Computed values

4H-SiC, Ni replacing Si, 4H polytype, charge -2, spin 1, on the hexagonal site of Si, about C3v symmetry, nucleus: C with 3 Si at 1.82 to 1.83 Å and 1 Ni at 2.02 Å, 2.02 Å from the atom with the most spin, mean of 3 alike; HSE06; isotropic ¹³C hyperfine coupling constant: 9.84 MHz; dipolar part of the ¹³C hyperfine interaction, (A∥ − A_iso)/2: 3.96 MHz; net unpaired spin inside the atomic Voronoi polyhedron: 0.073 electrons; s-orbital spin population in the atom's PAW sphere: 0.003 electrons; p-projected spin magnetization within the atom's PAW sphere: 0.034 electrons